Calculated properties

Ag₅Al (Cmmm, No. 65) (on the lattice of Pt5Al) was studied in r²SCAN, where its mean density of states in a window of roughly ±0.2 eV centred on EF equals 0.267 states/eV per atom.
BaBiO₃ (barium bismuthate) (Pm3̄m, No. 221) (at 2 GPa) was studied in r²SCAN, where its mean density of states in a window of roughly ±0.2 eV centred on EF equals 0.150 states/eV per atom.